Simulation summary

monoclinic manganese scandium selenide MnSc2Se4 (C2/m) by DFT-r2SCAN → Bader partial charge averaged over Mn sites 1.20 e, Bader partial charge averaged over Sc sites 1.79 e, Bader partial charge averaged over Se sites -1.20 e
hexagonal cesium cerium selenide CsCeSe2 (P63/mmc) by r2SCAN+rVV10 → Bader partial charge averaged over Cs sites 0.77 e, Bader partial charge averaged over Ce sites 1.82 e, Bader partial charge averaged over Se sites -1.30 e
orthorhombic La-Zn-Ga compound La2Zn2Ga (Cmmm) by DFT-r2SCAN → Bader partial charge averaged over La sites 1.22 e, Bader partial charge averaged over Zn sites -0.67 e, Bader partial charge averaged over Ga sites -1.10 e
monoclinic silver gallium chloride Ag2GaCl6 (C2/c) by r2SCAN+rVV10 → Bader partial charge averaged over Ag sites 0.76 e, Bader partial charge averaged over Ga sites 1.65 e, Bader partial charge averaged over Cl sites -0.53 e
monoclinic barium lanthanum indium telluride Ba2LaInTe4 (P2/m) by r2SCAN+rVV10 → Bader partial charge averaged over Ba sites 1.40 e, Bader partial charge averaged over La sites 1.74 e, Bader partial charge averaged over In sites 0.50 e, Bader partial charge averaged over Te sites -1.26 e
rhombohedral protactinium uranium nitride Pa6UN12 (R-3) by DFT-r2SCAN → Bader partial charge averaged over Pa sites 2.62 e, Bader partial charge averaged over U sites 2.56 e, Bader partial charge averaged over N sites -1.53 e
tetragonal Sr-Mn-Rh-Sn compound Sr2MnRh4Sn3 (P-4m2) by DFT-r2SCAN → Bader partial charge averaged over Sr sites 1.41 e, Bader partial charge averaged over Mn sites 0.64 e, Bader partial charge averaged over Rh sites -1.01 e, Bader partial charge averaged over Sn sites 0.19 e
trigonal lithium zinc indium chloride LiZnInCl6 (P-31c) by DFT-r2SCAN → Bader partial charge averaged over Li sites 0.93 e, Bader partial charge averaged over Zn sites 1.24 e, Bader partial charge averaged over In sites 1.76 e, Bader partial charge averaged over Cl sites -0.65 e
tetragonal lanthanum nickel germanide LaNi2Ge3 (I4/mmm) by DFT-r2SCAN → Bader partial charge averaged over La sites 1.51 e, Bader partial charge averaged over Ni sites -0.39 e, Bader partial charge averaged over Ge sites -0.24 e
monoclinic cobalt palladium tantalum selenide Co2PdTa4Se12 (C2/m) by r2SCAN+rVV10 → Bader partial charge averaged over Co sites 0.24 e, Bader partial charge averaged over Pd sites 0.11 e, Bader partial charge averaged over Ta sites 1.76 e, Bader partial charge averaged over Se sites -0.63 e
monoclinic Nb3TiO2Cl7 (C2/c) by r2SCAN+U → Bader partial charge averaged over Ti sites 1.99 e, Bader partial charge averaged over Nb sites 1.60 e, Bader partial charge averaged over O sites -1.21 e, Bader partial charge averaged over Cl sites -0.62 e
tetragonal Mn-Pd compound Mn11Pd21 (P4/mmm) by DFT-r2SCAN → Bader partial charge averaged over Mn sites 0.87 e, Bader partial charge averaged over Pd sites -0.46 e